First-principles data

Calculations on AuPt2 (space group Immm) with DFT-PBEsol yield an electron-phonon resistivity at 300 K of 8.9 micro-ohm cm.
Calculations on Zn2Cu2MgSr (space group P-3m1) with DFT-PBEsol yield an electron-phonon resistivity at 300 K of 8.4 micro-ohm cm.
With DFT-PBEsol, we obtain for molybdenum monoarsenide (MoAs) (space group P4/nmm) an electron-phonon resistivity at 300 K of 21.9 micro-ohm cm.
Calculations on Ti2Ru2CN (space group Pm) with DFT-PBEsol (remark: doubtful: it relaxed to a cell whose proportions differ from the given one's by over 8%) yield an electron-phonon resistivity at 300 K of 114.9 micro-ohm cm.